Formula, Symmetry, System, Functional, Remark, Defect formation enthalpy ΔHf [eV]
InB5Al2N8, I-4m2, "neutral Al-on-B antisite (4-fold site), 32-atom cell, from the pure elements", PBEsol+D3(BJ), doubtful: it includes the strain energy of another functional's geometry, -1.4
Mg2Zn3O5, "Imm2, no. 44", "neutral Zn vacancy (V_Zn) (site 1 of 2), 30-atom supercell, elemental reference states", PBEsol+D3(BJ), doubtful: it includes the strain energy of another functional's geometry, 6.6
TiSn2SSe5, "P3m1, no. 156", "neutral Ti vacancy (V_Ti), 36-atom supercell, elemental reference states", r2SCAN+rVV10, doubtful: it includes the strain energy of another functional's geometry, 6.0
MgCdI4, -, "neutral Mg on the Cd site (Mg_Cd) in a sheet, 36-atom supercell, elemental reference states", r2SCAN meta-GGA, doubtful: it includes the strain energy of another functional's geometry, -1.6
TiS2, P-3m1, "neutral Ti vacancy, 27-atom cell, S-rich", DFT-LDA, doubtful: it includes the strain energy of another functional's geometry, 2.8
Ga2Al2GeO8, "C2/m, no. 12", "neutral O vacancy (V_O) (next to 2 Al and 1 Ge), 39-atom supercell, elemental reference states", DFT (PBEsol), -, 5.2
CoSi2, R-3m, "neutral Si interstitial, under -2.25% of biaxial strain in the (111) plane, 24-atom cell, Si-rich", revPBE, doubtful: it includes the strain energy of another functional's geometry, 3.2
NbW4, "I4/mmm, no. 139", "neutral W vacancy (V_W) (next to 4 Nb and 4 W), Nb-rich limit, 25-atom supercell", r2SCAN meta-GGA, -, 3.7
TiNb3C2N2, P-6m2, "neutral C vacancy, 32-atom cell, from the pure elements", PET-MAD-S 1.6 (machine-learned potential), -, 1.0
ZrTiH2, P-4m2, "neutral H vacancy (next to 4 Ti), 32-atom cell, from the pure elements", PET-OMAD-S (machine-learned potential), -, 1.0
LiMg2Ga, "Fm-3m, no. 225", "neutral N interstitial defect (N_i), 32-atom supercell, elemental reference states", DFT-LDA, -, -1.3
In3AsSb2, Cm, "neutral Sb vacancy, under +2.25% of biaxial strain in the (001) plane, 30-atom cell, from the pure elements", DFT (PBEsol), doubtful, 2.3
famatinite (Cu3SbS4), -, "neutral Cu on the S site (Cu_S), 32-atom supercell, elemental reference states", r2SCAN meta-GGA, -, 2.0
SiGe5N8, Pm, "neutral N vacancy (site 5 of 8), 28-atom cell, from the pure elements", r2SCAN meta-GGA, -, 3.0
MoCr2Si6, "C222, no. 21", "neutral Cr vacancy (V_Cr), 36-atom supercell, elemental reference states", TPSS, doubtful: it includes the strain energy of another functional's geometry, 3.1
In2GaN3, Imm2, "neutral Ga vacancy, 30-atom cell, from the pure elements", SevenNet-l3i5 (machine-learned potential), -, 7.2